Computed values

r2SCAN on r2SCAN+rVV10 geometries run on bare (0001)-oriented ruthenium surface, surface Ru atom (bonded to H and 9 Ru; level with the adsorbate-free surface's top heavy atom; one of 2 alike) beside the adsorbed product of the step Me* → CH2* + H* (earlier: Me is adsorbed alone), adsorbate coverage of 0.99 per nm² (remark: the product may have lower forms) finished: Bader effective charge of ruthenium in the ground state = 0.01 e, Bader charge on core-ionised Ru, counting the hole's positive charge = -0.27 e